{"compound": "trigonal BaTa₂O₆ (barium metatantalate)", "space_group": "P3̄1m", "method": "DFT-PBEsol", "enthalpy of formation [eV atom⁻¹]": -3.1}
{"compound": "monoclinic Cd₆SSe₂Te₃", "space_group": "Pm", "method": "DFT (r2SCAN)", "remark": "without LO-TO splitting", "ω_max(Γ) [cm⁻¹]": 257}